Simulation summary

polar Pca2₁ HfO2 containing Ba on 3.12% of cation sites together with compensating O-site vacancies on 1.56% of O sites, Hf31BaO63 SQS supercell, one configuration, matched to the polar phase's (111) plane at +1% biaxial strain, own lowest-energy orientation by r2SCAN+rVV10 (remark: not checked against measurements) → ΔE vs. polar Pca21 film 0.0 meV per formula unit
orthorhombic antipolar Hf0.5Zr0.5O2 (space group No. 61, Pbca) containing gadolinium on 6.25% of its cation sites and charge-balancing oxygen vacancies on 1.56% of its O sites, Hf15Zr15Gd2O63 SQS supercell, one configuration, matched to the polar phase's (111) plane at +2% biaxial strain, own lowest-energy orientation by DFT (r2SCAN) (remark: not checked against measurements) → ΔE vs. polar Pca21 film -5.2 meV per formula unit